Relaxed structures from a DFT study of an N vacancy near the interface of Si3N4 on GaN(1-100)

They can include metastable forms and reference structures, such as a clean host or a free molecule. Learned potentials proposed many of the starting structures, and made any amorphous part.

A periodic cell (Ga160H36N299Si100, net moment 1 μB), relaxed in HSE06:
595
Lattice="12.7344 10.3688 0 -12.7344 10.3688 0 -0.7444 -0.0573 24.4299" pbc="T T T"
H -5.031 9.911 -0.002
H 7.715 9.912 -0.002
Ga -8.037 12.797 0.423
Ga -1.806 2.444 0.5
N 4.563 4.48 0.522
Ga -1.794 12.814 0.53
Ga 4.685 12.795 0.457
Ga -4.947 12.967 0.452
Ga 7.785 12.969 0.454
N 4.558 14.845 0.533
Ga 1.466 2.535 0.627
N -11.304 9.615 0.612
N 1.427 9.618 0.619
N -1.907 4.465 0.745
N -5.042 4.614 0.702
N 1.294 4.588 0.684
N -1.892 9.697 0.692
N 10.85 9.696 0.69
Ga 1.467 12.904 0.663
N -5.041 14.982 0.701
N 1.295 14.956 0.703
N -1.904 14.835 0.756
Ga -1.9 7.732 0.928
Ga 1.278 7.696 0.904
Ga -8.184 7.757 0.935
Ga 4.556 7.758 0.927
N -8.006 9.697 0.856
N 4.737 9.697 0.857
Ga -1.896 18.102 0.932
Ga 1.281 18.066 0.913
Ga -5.023 7.717 0.965
Ga 7.717 7.717 0.965
N -4.971 9.657 0.983
N 7.774 9.656 0.983
N -0.2 1.923 1.493
Ga -0.194 10.341 1.52
Ga 12.55 10.345 1.514
N -9.625 12.305 1.533
N -3.398 12.323 1.543
N 9.342 12.325 1.538
Ga 2.953 5.152 1.558
Ga 3.032 10.344 1.639
Ga -9.713 10.352 1.636
N -0.192 12.295 1.557
N 3.095 12.304 1.601
N -6.485 12.366 1.573
N 6.256 12.364 1.581
Ga 2.953 15.517 1.585
Ga -3.453 5.144 1.738
Ga 6.104 5.135 1.683
Ga -0.29 5.154 1.68
N 2.914 7.098 1.747
Ga -3.383 10.385 1.735
Ga 9.362 10.387 1.735
Ga -3.455 15.513 1.742
Ga -0.29 15.527 1.699
Ga 6.104 15.503 1.688
N -6.634 7.071 1.841
N -0.319 7.11 1.843
N 6.104 7.07 1.838
Ga -6.521 10.43 1.793
Ga 6.225 10.427 1.794
N 2.912 17.473 1.768
N -3.452 7.082 1.877
N -3.448 17.452 1.881
N -0.315 17.492 1.859
Ga -0.102 2.558 3.362
Ga 2.937 2.591 3.356
N 2.974 4.541 3.428
N -0.209 9.721 3.422
Ga -6.588 12.947 3.447
Ga -3.408 12.928 3.444
Ga -0.216 12.913 3.436
Ga 3.027 12.932 3.447
Ga 9.378 12.931 3.438
N 2.971 14.887 3.444
N -0.173 20.132 3.44
N -3.423 4.5 3.545
N -0.237 4.506 3.503
N 2.979 9.702 3.474
N -9.797 9.752 3.494
Ga 6.195 12.944 3.457
N -6.608 14.884 3.507
N -3.428 14.869 3.549
N -0.242 14.866 3.515
N 6.129 14.884 3.512
Ga 2.939 7.736 3.567
Ga -6.612 7.761 3.623
Ga -3.424 7.755 3.648
Ga -0.255 7.759 3.618
Ga 6.133 7.756 3.62
Ga 9.32 7.761 3.65
N -6.586 9.729 3.59
N -3.385 9.72 3.554
N 6.175 9.72 3.588
N 9.374 9.728 3.555
Ga 2.921 18.135 3.584
Ga -0.241 18.155 3.632
N -1.717 1.947 4.371
Ga 1.374 5.137 4.4
Ga 4.537 5.157 4.429
Ga -1.775 10.347 4.423
Ga 1.377 10.349 4.38
Ga 4.557 10.349 4.442
Ga -8.205 10.37 4.444
Ga 10.984 10.366 4.426
N -8.225 12.323 4.386
N -5 12.308 4.405
N -1.806 12.297 4.389
N 1.4 12.303 4.368
N 4.601 12.302 4.408
N 7.789 12.308 4.405
Ga 1.372 15.511 4.408
Ga 4.534 15.532 4.43
Ga -1.82 5.139 4.459
Ga -5.014 5.156 4.461
N -8.22 7.122 4.494
N -5.026 7.109 4.526
N -1.832 7.098 4.53
N 1.355 7.096 4.482
N 4.526 7.112 4.493
N 7.718 7.109 4.526
Ga -11.365 10.442 4.48
Ga -4.982 10.358 4.47
Ga 7.774 10.358 4.47
Ga -5.018 15.525 4.461
Ga -1.822 15.517 4.461
N -1.823 17.477 4.533
N 1.353 17.469 4.494
N 1.382 4.437 6.23
N 1.376 9.698 6.227
Ga 1.387 12.926 6.235
Ga 1.379 2.444 6.253
Ga -1.781 2.549 6.251
N -5.008 4.515 6.29
N -1.819 4.498 6.292
N 4.551 4.518 6.267
Ga -5.012 7.748 6.342
Ga -1.822 7.731 6.343
Ga 1.364 7.738 6.302
Ga 4.537 7.746 6.319
Ga 7.721 7.748 6.342
Ga -8.194 7.753 6.321
N -11.36 9.665 6.286
N -8.193 9.71 6.269
N -4.984 9.704 6.283
N -1.782 9.693 6.262
N 4.545 9.705 6.269
N 7.756 9.704 6.284
N 10.955 9.698 6.264
Ga -8.182 12.938 6.252
Ga -4.993 12.936 6.265
Ga -1.803 12.921 6.255
Ga 4.577 12.939 6.259
Ga 7.759 12.936 6.266
N -5.013 14.884 6.29
N -1.824 14.871 6.294
N 1.381 14.879 6.258
N 4.555 14.891 6.27
Ga -1.826 18.106 6.347
Ga 1.363 18.086 6.323
N -0.219 1.897 7.231
Ga -3.417 5.137 7.224
Ga -0.205 5.106 7.187
Ga 2.956 5.126 7.195
Ga 6.135 5.156 7.221
N -6.606 7.113 7.244
N -3.425 7.091 7.244
N -0.218 7.07 7.215
N 2.945 7.088 7.217
N 6.125 7.111 7.243
Ga -9.778 10.329 7.202
Ga -3.381 10.334 7.17
Ga -0.194 10.329 7.186
Ga 2.952 10.344 7.175
Ga 9.358 10.336 7.174
Ga -6.589 10.354 7.165
Ga 6.151 10.352 7.163
N -9.744 12.284 7.22
N -6.588 12.31 7.197
N -3.394 12.289 7.188
N -0.199 12.284 7.184
N 2.976 12.301 7.182
N 6.163 12.308 7.204
N 9.355 12.291 7.185
Ga -3.423 15.508 7.225
Ga -0.218 15.494 7.2
Ga 2.969 15.514 7.208
Ga 6.141 15.527 7.221
N -0.232 17.448 7.231
N -3.428 17.462 7.247
N 2.958 17.466 7.232
Ga -0.202 20.682 7.216
Ga -3.384 2.546 9.046
N -0.207 4.479 9.033
Ga -0.24 7.712 9.039
Ga 2.951 7.743 9.041
N -9.771 9.699 9.031
N -6.584 9.722 8.975
N -3.39 9.676 8.981
N -0.181 9.672 9.02
N 2.961 9.702 9.005
N 6.153 9.72 8.974
N 9.347 9.677 8.985
Ga -3.39 12.915 9.046
Ga -0.191 12.896 9.048
Ga 2.983 12.944 9.033
N -0.21 14.847 9.036
N -0.186 20.037 9.049
Ga -0.195 2.529 9.076
N -3.438 4.495 9.063
N 2.981 4.525 9.051
Ga -9.78 7.744 9.055
Ga -3.447 7.72 9.076
Ga -6.602 7.764 9.076
Ga 6.132 7.764 9.074
Ga -9.751 12.946 9.055
Ga -6.576 12.956 9.061
Ga 6.165 12.956 9.063
N -6.591 14.9 9.059
N -3.441 14.864 9.063
N 2.985 14.893 9.055
N 6.147 14.9 9.059
Ga -3.448 18.089 9.079
Ga -0.243 18.082 9.054
Ga -1.822 5.089 9.949
N -1.841 7.042 9.938
N 1.352 7.087 9.947
Ga -4.978 10.346 9.87
Ga -1.798 10.281 9.906
Ga 7.757 10.346 9.872
Ga 10.932 10.282 9.923
Ga -8.164 10.396 9.88
Ga 4.567 10.394 9.868
N -1.846 17.409 9.946
N -1.792 1.869 9.984
N 1.419 1.9 10.007
Ga -5.023 5.149 10.042
Ga 1.378 5.127 9.964
Ga 4.575 5.17 10.014
N -8.196 7.12 9.988
N -5.039 7.102 10.037
N 4.533 7.122 9.981
N 7.693 7.101 10.037
Ga -11.337 10.312 10.005
Ga 1.398 10.313 9.988
N -1.787 12.238 9.967
N -4.975 12.31 9.991
N 1.419 12.268 9.99
N 7.764 12.31 9.992
N -8.175 12.356 10.019
N 4.556 12.354 10.005
Ga -5.026 15.518 10.042
Ga -1.825 15.455 9.951
Ga 1.378 15.492 9.964
Ga 4.579 15.537 10.016
N 1.353 17.452 9.954
N -4.975 9.68 11.637
N 7.76 9.68 11.639
N -8.116 9.774 11.65
N 4.615 9.774 11.64
N -1.786 9.581 11.686
N 10.946 9.579 11.702
Ga -1.763 2.454 11.838
Ga 1.46 2.518 11.848
N -1.832 4.397 11.755
N 1.406 4.463 11.788
Ga -1.9 7.639 11.762
Ga 1.297 7.73 11.752
Ga -8.246 7.817 11.787
Ga 4.485 7.818 11.783
Ga -1.76 12.82 11.825
Ga 1.46 12.885 11.836
N -1.834 14.762 11.754
N 1.407 14.829 11.787
Ga -1.902 18.006 11.768
Ga 1.297 18.096 11.758
N -5.075 4.543 11.905
N 4.61 4.614 11.882
Ga -5.081 7.758 11.895
Ga 7.652 7.757 11.896
N -11.301 9.685 11.866
N 1.434 9.687 11.852
Ga -8.165 13.036 11.881
Ga -4.936 12.959 11.856
Ga 4.567 13.033 11.871
Ga 7.799 12.959 11.857
N -5.076 14.912 11.905
N 4.611 14.98 11.882
Ga -6.505 10.411 12.546
Ga 6.226 10.409 12.542
N -0.3 6.958 12.634
Ga -3.374 10.142 12.618
Ga 9.357 10.141 12.627
N 6.175 12.33 12.644
N -0.301 17.322 12.636
Ga -0.235 4.959 12.711
N 2.855 7.096 12.704
Ga -0.228 10.241 12.745
N -6.556 12.332 12.652
Ga -0.235 15.323 12.709
N 2.858 17.462 12.706
N -0.097 1.848 12.76
Ga -3.402 4.955 12.789
Ga 2.945 5.162 12.764
N -3.463 6.938 12.765
Ga -12.962 10.241 12.759
Ga -9.595 10.328 12.772
Ga 3.138 10.329 12.764
N -3.352 12.101 12.787
N 9.379 12.101 12.794
N -0.095 12.216 12.752
Ga -3.403 15.322 12.788
Ga 2.946 15.528 12.762
N -3.466 17.305 12.768
N -6.73 7.365 12.936
N 6.001 7.367 12.933
Ga -6.613 5.295 13.043
Ga 6.12 5.298 13.042
N -9.698 12.293 12.987
N 3.035 12.292 12.981
H 6.168 12.506 13.648
H -6.559 12.508 13.656
N -8.888 9.157 14.14
N 3.846 9.16 14.134
H -0.769 9.868 14.135
Si -10.06 7.973 14.229
Si 2.673 7.977 14.228
N -3.769 9.195 14.202
N 8.961 9.192 14.21
H -0.764 20.245 14.152
Si -0.296 7.42 14.3
Si -0.296 17.782 14.301
N -3.434 3.88 14.372
N -0.31 4.046 14.354
N 3.172 4.346 14.415
Si -3.456 7.538 14.442
Si -7.275 8.548 14.353
Si 5.457 8.549 14.351
N -6.359 9.964 14.371
N 6.373 9.965 14.369
N -3.434 14.247 14.371
N -0.311 14.41 14.353
N 3.173 14.712 14.414
Si -3.458 17.905 14.444
Si -3.155 2.191 14.512
Si -0.106 2.385 14.464
Si -3.151 12.558 14.507
Si -0.104 12.75 14.459
N 1.061 8.447 14.613
N 1.061 18.809 14.612
Si -9.824 13.033 14.654
Si 2.911 13.031 14.652
N -1.853 7.505 14.96
N -6.717 15.368 14.992
N 6.018 15.365 14.992
N -1.853 17.871 14.96
N -1.569 1.778 15.125
N -1.566 12.141 15.118
Si -4.853 10.037 15.183
Si 7.876 10.037 15.187
N 1.4 2.15 15.399
N 0.288 6.291 15.428
N 1.4 12.517 15.397
N 0.287 16.653 15.428
H -1.563 0.859 15.548
Si 4.476 4.425 15.528
N -4.314 6.318 15.488
H -1.562 11.222 15.541
Si 4.476 14.792 15.528
N -4.314 16.686 15.491
N -4.147 11.594 15.624
N 8.583 11.594 15.627
N 2.877 7.152 15.693
N 2.878 17.514 15.693
N -7.158 7.574 15.754
N 5.575 7.576 15.752
N -8.466 13.027 15.811
N 4.266 13.025 15.813
Si -3.556 4.682 15.855
Si -0.364 4.828 15.852
H -1.796 7.273 15.944
Si -3.558 15.048 15.855
Si -0.365 15.19 15.852
H -1.796 17.643 15.945
Si -5.976 6.304 16.033
Si 6.758 6.307 16.033
Si 1.275 7.452 16.096
Si 1.276 17.813 16.095
N -1.961 4.858 16.514
N -5.035 9.04 16.542
N 7.69 9.044 16.548
H -5.412 13.889 16.466
H 7.324 13.891 16.467
N -1.962 15.221 16.515
Si -8.537 7.117 16.694
Si 4.197 7.119 16.694
H -6.008 8.783 16.673
H 6.716 8.79 16.68
N -4.48 3.557 16.881
N -10.514 10.482 16.904
N 2.221 10.485 16.906
N -4.482 13.924 16.88
N 4.264 5.377 16.987
N 4.266 15.743 16.988
Si 1.613 1.759 17.142
H 1.572 4.871 17.122
Si 1.612 12.13 17.143
H 1.571 15.237 17.122
N 0.634 4.503 17.237
N 0.634 14.868 17.237
Si -4.084 12.248 17.291
Si 8.649 12.249 17.294
Si -8.319 12.615 17.475
Si 4.413 12.616 17.478
N 0.791 8.029 17.571
H -2.83 9.779 17.596
H 9.9 9.778 17.595
N 0.788 18.394 17.567
N -6.126 6.26 17.894
N 6.606 6.263 17.894
Si -4.209 9.467 17.949
Si -11.703 9.723 17.859
Si 1.033 9.727 17.864
N -0.695 9.951 17.948
N -0.696 20.318 17.942
Si 8.522 9.469 17.953
N -7.96 10.976 18.034
N 4.774 10.978 18.036
Si -1.873 5.344 18.124
N -8.893 8.103 18.078
N 3.842 8.105 18.08
Si -9.311 9.847 18.102
Si 3.425 9.849 18.105
N -9.894 12.896 18.139
N 2.838 12.898 18.145
Si -1.876 15.709 18.124
N -7.116 13.663 18.236
N 5.616 13.663 18.239
N 0.233 1.999 18.271
N -2.638 2.113 18.277
Si 5.371 5.095 18.251
N -1.829 7.037 18.312
N -5.003 11.036 18.295
N 7.731 11.039 18.302
N 0.233 12.369 18.275
N -2.64 12.481 18.28
Si 5.372 15.463 18.252
N -1.834 17.403 18.308
Si -0.656 8.217 18.472
Si -0.66 18.583 18.466
Si -1.238 1.049 18.707
Si 0.364 3.7 18.725
Si -1.238 11.42 18.712
Si 0.364 14.069 18.728
H 2.338 6.194 18.861
H 2.34 16.558 18.854
N -3.403 5.136 18.973
N -4.28 8.076 18.961
N 8.454 8.076 18.965
Si -6.53 10.648 19.022
Si 6.203 10.652 19.027
N -3.405 15.5 18.974
N -1.166 4.219 19.238
N -10.65 9.845 19.239
N 2.087 9.851 19.243
N -1.167 14.587 19.24
Si -5.883 7.511 19.274
Si 6.85 7.513 19.275
Si -2.78 3.52 19.405
Si -3.201 6.843 19.39
Si 3.422 7.005 19.411
N -6.698 9.009 19.4
N 6.036 9.013 19.401
Si -2.779 13.886 19.409
Si -3.204 17.208 19.391
Si 3.421 17.37 19.409
N 4.769 5.86 19.709
N 4.77 16.23 19.709
Si 2.754 2.894 19.857
N 1.566 4.179 19.912
H -5.236 4.359 19.896
Si -6.942 13.143 19.904
Si 5.787 13.145 19.907
Si 2.75 13.264 19.864
N 1.56 14.547 19.92
H -5.231 14.726 19.896
N -0.149 8.374 20.081
H -7.392 8.938 20.138
H 5.345 8.94 20.141
N -0.153 18.735 20.073
N -1.687 10.835 20.366
N 11.044 10.827 20.358
Si -11.258 8.92 20.515
Si 1.48 8.931 20.522
N -6.715 11.548 20.505
N 6.014 11.552 20.511
N -8.425 13.641 20.498
N 4.306 13.647 20.502
N -5.783 14.216 20.588
N 6.945 14.221 20.59
N -9.92 7.827 20.809
N 2.818 7.835 20.812
N -3.299 2.832 20.923
H -0.688 3.367 20.948
N -3.291 13.201 20.931
N -2.764 6.893 21.009
N -5.854 7.233 21.003
N 6.875 7.236 21.004
N -10.635 12.188 20.988
N 2.106 12.191 21.006
H -0.671 13.728 20.955
N -2.768 17.254 21.011
Si 4.78 4.801 21.11
Si 4.779 15.176 21.114
H -2.056 6.187 21.221
Si -0.864 9.513 21.169
H -2.06 16.547 21.221
Si -0.867 19.874 21.163
H -5.752 6.274 21.293
H 6.951 6.275 21.296
H -9.992 11.504 21.358
H 2.763 11.524 21.382
Si -2.129 1.708 21.545
N -0.656 2.544 21.539
Si 1.75 4.982 21.463
Si 1.746 15.354 21.47
Si -2.119 12.083 21.558
N -0.645 12.913 21.558
N -12.045 9.767 21.804
N 0.692 9.78 21.812
N 3.351 5.217 21.877
Si -4.715 13.607 21.878
Si 8.015 13.609 21.877
N 3.348 15.595 21.878
Si 0.938 2.323 22.131
Si 0.948 12.696 22.153
Si -6.845 11.381 22.293
Si 5.884 11.387 22.301
N 1.163 6.389 22.36
Si -2.96 7.834 22.386
Si -5.799 8.271 22.443
Si 6.933 8.272 22.444
N 1.157 16.76 22.365
Si -2.961 18.195 22.388
H -1.179 3.917 22.465
Si 2.619 7.454 22.501
N -1.764 9.065 22.529
H -1.169 14.282 22.475
Si 2.618 17.816 22.5
N -1.765 19.427 22.525
N -4.225 9.038 22.648
N 8.509 9.032 22.649
N 1.201 3.918 22.65
N -6.992 9.592 22.671
N 5.741 9.597 22.675
N 1.211 14.292 22.667
N -7.154 15.226 22.681
N 5.574 15.226 22.688
N -4.292 4.608 22.856
N -1.289 4.858 22.858
N -5.62 12.478 22.907
N 7.111 12.483 22.909
N -4.287 14.973 22.861
N -1.283 15.222 22.87
N -10.047 9.184 23.099
N 2.685 9.186 23.108
N -2.602 11.695 23.197
N 10.118 11.689 23.178
N -8.301 11.625 23.29
N 4.428 11.63 23.307
Si 0.325 5.199 23.419
Si 4.077 5.304 23.428
Si -2.906 10.026 23.386
Si 9.829 10.02 23.381
Si -11.521 10.08 23.375
Si 1.214 10.085 23.386
Si 0.329 15.569 23.434
Si 4.069 15.668 23.435
N 1.003 1.386 23.536
Si -5.745 5.338 23.525
Si -8.552 9.925 23.529
Si 4.183 9.928 23.534
Si -5.74 15.706 23.524
Si -2.789 5.166 23.577
N -5.845 7.035 23.648
N 6.891 7.034 23.648
N 1.016 11.762 23.564
Si -2.784 15.53 23.585
N -2.852 6.827 23.732
N -9 6.928 23.687
N 3.746 6.934 23.676
N -2.848 17.192 23.737
H 0.006 6.833 24.073
H 0.006 17.19 24.09
